First-principles data

r2SCAN with spin–orbit coupling gives mobile holes (h⁺) in orthorhombic calcium tantalum oxynitride (Pmc21) a Seebeck coefficient at 600 K (doping 1e+18 per cm³) of 710 μV/K, a Seebeck coefficient at 600 K (doping 1e+19 per cm³) of 512 μV/K, a Seebeck coefficient at 600 K (doping 1e+20 per cm³) of 313 μV/K and a Seebeck coefficient at 600 K (doping 1e+21 per cm³) of 114 μV/K.

r2SCAN with spin–orbit coupling predicts that electron transport in orthorhombic ZnSr2As2 (Cmc21) (remark: The undoped crystal's own electrons and holes change the coefficient by 10 μV/K or more up to 10¹⁸ per cm³ at 900 K, and the second set's often at heavier doping and lower temperature too. Those values hang on the gap, and on giving electrons and holes the same relaxation time. r2SCAN usually makes a gap too narrow. HSE06 gives these bands a gap of 1.12 eV) has a highest power factor over relaxation time (with a coefficient of at least 100 microvolt per K, 300 K) of 1.5 ×10¹⁰ W/(m K² s), a highest power factor over relaxation time (with a coefficient of at least 100 microvolt per K, 600 K) of 9.9 ×10¹⁰ W/(m K² s) and a highest power factor over relaxation time (with a coefficient of at least 100 microvolt per K, 900 K) of 20 ×10¹⁰ W/(m K² s).

r2SCAN with spin–orbit coupling predicts that monoclinic ZrCu2Se2S (C2/m) (remark: The undoped crystal's own electrons and holes change the coefficient by 10 μV/K or more up to 10¹⁸ per cm³ at 600 K and up to 10¹⁹ at 900 K, and the second set's often at heavier doping and lower temperature too. Those values, of which some even have their sign reversed, hang on the gap, and on giving electrons and holes the same relaxation time. r2SCAN usually makes a gap too narrow. HSE06 gives these bands a gap of 1.15 eV) has a undoped Seebeck coefficient (best conducting, 300 K) of 231 μV/K, a undoped Seebeck coefficient (best conducting, 600 K) of -22 μV/K, a undoped Seebeck coefficient (best conducting, 900 K) of -67 μV/K, a undoped Seebeck coefficient (second, 300 K) of -257 μV/K, a undoped Seebeck coefficient (second, 600 K) of -208 μV/K and a undoped Seebeck coefficient (second, 900 K) of -121 μV/K.

r2SCAN+rVV10 gives RbGeBr3 (Pna21) (remark: without LO-TO splitting) a highest zone-center phonon of 216 cm-1.

HSE06 gives triclinic Sn2FeF6 (P-1) an electronic permittivity of 3.08, a refractive index of 1.76, a birefringence of 0.113, a reflectance below the gap of 0.075 and an electronic polarisability of 12.8 Å³ per formula unit.

r²SCAN predicts that orthorhombic TaAlMg2N4 (Pmn21) (600 K) has a frequency below which heat is carried in 100 nm grains (50%) of 100 cm-1 and a frequency below which heat is carried in 100 nm grains (90%) of 312 cm-1.

r2SCAN+rVV10 and PBEsol+U predicts that triclinic In2FeTeSe3 (P1) has a strongest infrared line of 218 cm-1, a strongest infrared line's intensity of 175 km/mol, a total infrared intensity of 1089 km/mol and a highest polar longitudinal frequency of 240 cm-1.

r2SCAN and HSE06 predicts that tetragonal Mn(dca)2 (P42/mnm) has a static dielectric constant of 4.